Calculated properties

MgCuZnCdSe4 in I-4 was studied in AM05 (remark: doubtful: it includes the strain energy of another functional's geometry), where its ΔH_mix relative to MgCuZn2Se4 (I-42m) and MgCuCd2Se4 (I-42m) equals 0.232 meV per atom.